Calculated properties

CHC adsorbed on Rh(111) precovered with 4.0 I per nm², 1.01 nm² cell | rev-vdW-DF2 | shortest C–Rh bond length between adsorbate and surface: 1.94 Å | adsorbate C–C bond length: 1.39 Å | C–H bond distance in the adsorbate: 1.09 Å